ωB97M-V/SMD//B3LYP-D4 run on aqueous cleavage of the Si-N bond of SiCl(OH)2-NHSiH3 (a cluster model of nitride with leftover Cl) by HF2⁻ with NH4⁺, associative mechanism, 3 additional explicit waters, preformed etchant complex at 1 mol/L (remark: this method missed its lab check) finished: electronic energy of the product complex relative to the separated reactants = -126.3 kJ/mol